Calculated properties

Ba3 O1 Sn1 (#194) by HSEsol => theoretical minimum direct energy gap 0.47 eV, theoretical Eg^SOC 0.29 eV, ρ 5.72 g/cm3, energy relative to the most stable decomposition products 29 meV per atom
Bi1 Hg1 Na1 Sr1 (#129) by strained cells' levels (r2SCAN, without spin-orbit coupling) => deformation potential constant for holes 1.7 eV
Ba4 Bi2 Cd2 O12 (#38) by r2SCAN+rVV10 => V/N 15.7 A^3/atom
Ca3 Co1 N3 (#176) by r2SCAN (remark: the magnetic order is undecided) => net magnetic moment μ 0.00 μB per atom
Hf1 O4 Pt1 (#10) by HSE06 => theoretical minimum direct energy gap 3.54 eV
Bi6 Pt1 Te2 (#164) by r2SCAN+D4 => ΔHf -0.07 eV/atom
La2 N2 O4 Ti1 Zr1 (#7) by r2SCAN => B0 170 GPa
chromia (#12) by r2SCAN+U => ρ 4.90 g/cm3, energy relative to the most stable decomposition products 108 meV per atom [experiment: Cr2O3 (hexagonal, R-3c): density = 5.2 g/cm³]